Computed values

Formula  Space group  Theory  Hole effective mass along the a axis [m₀]  Hole effective mass along the c axis [m₀]  b-axis hole effective mass [m₀]
rubidium zinc chloride (RbZnCl3)  #36  r2SCAN+rVV10  0.84  9.2  19